DFT results

| crystal | symmetry | case | measured | method | remark | result |
|---|---|---|---|---|---|---|
| TiIrAu | - | thin (100)-oriented layer, ~13 Å thick, indexed on the ordered crystal's axes, outermost Au replaced by Ag | - | r2SCAN meta-GGA | - | WF 4.5 eV |
| PdAu$_2$Zn$_5$ | C2/m, monoclinic | - | - | N12 | - | electronic density of states near the Fermi level (within about 0.4 eV) 0.233 states/eV per atom |
| beta-tridymite silica | P6$_3$/mmc, hexagonal | - | - | HSE06 hybrid DFT | doubtful | direction-averaged hole mass m$_h$ (harmonic mean) 1.410 m0 |
| VPd | P4/mmm, tetragonal | - | - | GGA-PBEsol | - | θ$_D$^el 466.5 K |
| Pd$_5$SnSe$_2$ | - | neutral selenium-on-tin antisite in a sheet, 32-atom host supercell, chemical potentials taken from the elemental phases | - | rev-vdW-DF2 | doubtful: it includes the strain energy of another functional's geometry | E$_{form}$ 2.1 eV |
| La2Ti2O7 | C2/m | (110) surface, 17.3 Å film | bulk La2Ti2O7 (monoclinic perovskite, P21): band gap 3.8 eV | HSE06 hybrid DFT | - | calculated band-gap energy 5.5 eV |
| Ir$_2$ZnAl | - | thin (110)-oriented layer, around 13 Å in thickness | - | GGA-PBEsol | doubtful | electronic density of states near the Fermi level (within about 0.2 eV) 0.579 states/eV per atom |
| Zr$_4$GaSi | I422, tetragonal | - | - | r2SCAN meta-GGA | - | enthalpy of formation -0.7 eV atom⁻¹ |
| CoAsO$_4$ | C2/m, monoclinic | freestanding sheet, 1L | - | DFT-LDA | - | CBM effective mass 0.86 m0 |
| Cd$_2$Zn$_4$S$_2$Te$_3$Se | C2, monoclinic | - | - | PET-OMat-S (machine-learned potential) | - | mean atomic volume 24 Å3/atom |
| Ti$_6$PtSn | Pm$\bar{3}$, cubic | zinc-on-platinum substitution, 1-in-4 replacement | - | GGA-PBEsol | - | substitutional energy 1.9 eV |
| stannite Cu2ZnGeSe4 | I-42m | Ta substituting for Zn, 1 in 4 | - | r2SCAN meta-GGA | - | a-axis lattice constant 5.665 Å; c-axis length 11.15 Å; ⟨d⟩ from the doped site to its 4 NNs 2.426 Å; change in average atomic volume 2.685 % |